Computed values

We ran HISS on the (100) surface plane of AuSn5Sb4 (gold tin antimonide) (I4/mmm, no. 139) (4.2 Å film) (remark: doubtful: it includes the strain energy of another functional's geometry) and found that its surface energy γ is 0.29 J m⁻².

When the (0001) surface plane of MoPt3Pd3 intermetallic (P6_3/m, no. 176) (4.5 Å film) is calculated with optB88-vdW, the vacuum work function is 5.48 eV.

We ran DFT-r2SCAN on the Cl_{Se} defect (5-fold site) in RbSnSe2S (P-1, no. 2) (1 in 12) and found that its cell length a is 6.936 Å, its b-axis lattice constant is 6.982 Å, its lattice constant c is 8.049 Å, its average nearest-neighbor distance at the 2-coordinate dopant site is 2.891 Å and its change in average atomic volume is -0.990 %.

We ran r2SCAN+rVV10 on CdSiP2 (I-42d, no. 122) and found that its calculated maximum gap around the Fermi energy is 1.527 eV and its calculated ε(lowest unoccupied) − ε(highest occupied) is 1.527 eV. Experimentally, it has a band gap of 2.2 eV (chalcopyrite, 298 K).

We ran AM05 on the Te_{Br} defect in Cs2PtCl2Br2 (Pmm2, no. 25) (1 in 8) and found that its cell spin magnetic moment is 1 μ_B and its maximum atom-resolved spin moment is 0.333 μ_B.

When a film with its surfaces parallel to the (100) planes of Sc6CN2 (about 14 Å thick (on the ordered crystal's own axes), with Ga for the outermost Sc) is calculated with DFT-PBEsol, the vacuum work function is 4.31 eV.

We ran DFT-HSE06 on the Sn_{Sb} defect in BaLaSb (barium lanthanum antimonide) (I4/mmm, no. 139) (1 in 10) and found that its substitutional energy is 0.87 eV.

We ran DFT-HSE06 on Ba2PoMnO6 (Fm-3m) (remark: not the ground state) and found that its calculated energy gap is 1.21 eV.

When the N_{O} defect (site 2 of 2) in a sheet of MoO2Cl2 (1 in 8) is calculated with r2SCAN+rVV10, the ionization energy is 8.05 eV.

We ran DFT-r2SCAN on the Pd_{Cu} defect (site 1 of 2) in enargite-type Cu3PS4 (1 in 12) and found that its cell spin magnetic moment is 1 μ_B and its maximum atom-resolved spin moment is 0.399 μ_B.

We ran DFT-r2SCAN on the (100) surface plane of CaCoMnGe2 (calcium cobalt manganese germanide) (I-4m2, no. 119) (7.9 Å film) and found that its magnetization M is 0.86 μB/atom.

We ran EAM (force field) on Pd3Pt9Al4 intermetallic (Amm2, no. 38) (remark: doubtful) and found that its average volume per atom is 14.9 Å3/atom.

When the Zr_{K} defect in KNbO3 (potassium niobium oxide) (Pm, no. 6) (1 in 6) is calculated with DFT-PBEsol, the cell length a is 4.008 Å, the b-axis lattice constant is 3.985 Å, the lattice constant c is 3.991 Å, the average nearest-neighbor distance at the 12-coordinate dopant site is 2.642 Å and the change in average atomic volume is -0.540 %.

We ran DFT-r2SCAN on the Hf_{Ti} defect (site 1 of 7) in Ti7WC6N2 (Pm, no. 6) (1 in 14) and found that its substitutional energy is 0.26 eV.

When the (010) surface of Pd3Sb2 (Ibam) (16.3 Å film) is calculated with r2SCAN+rVV10, the vacuum work function is 4.69 eV.

When RhCu7 (Fm-3m) is calculated with optB88-vdW (remark: doubtful: the k-mesh, or the interpolation on it, may be too coarse), the N(E) within ~0.4 eV of EF is 0.486 states/eV per atom.